Simulation summary

formula & case & functional & remark & result \\
\hline
α-cristobalite SiO2(101) with 4.9 single silanols per nm² & reaction O-Mg(C5H5)* + NH3 → O-Mg(NH2)* + CpH (co-reactant's ligand exchange; following O-H* + MgCp2 → O-Mg(C5H5)* + CpH; the grafted Mg is bonded to one O and one OH of the surface), 1.63 nm² cell & ωB97M-V//r²SCAN+rVV10 & r2SCAN+rVV10 missed its lab check on barriers & activation barrier from the adsorbed state 1.66 eV; transition state energy with respect to the isolated reactants 0.57 eV \\
(100) silicon with a 2×1 dimer reconstruction and every dimer atom singly H-terminated & etch step (*Si)2(*SiH)Si(OH) + H2O(g) → (*Si)(*SiH)Si(OH)2 + *SiH (H2O breaking the Si-Si back bond), 1.18 nm² cell & rev-vdW-DF2//r²SCAN+rVV10 & r2SCAN+rVV10 missed its lab check on barriers & energy barrier from the adsorbed reactants to the transition state 1.55 eV; barrier height relative to the separated reactants 1.09 eV; activation energy of the reverse reaction 1.36 eV \\